Computed values

## alpha-SnS, nanosheet, layer count 3
r2SCAN+rVV10 results
energy of cleavage: 0.51 J/m²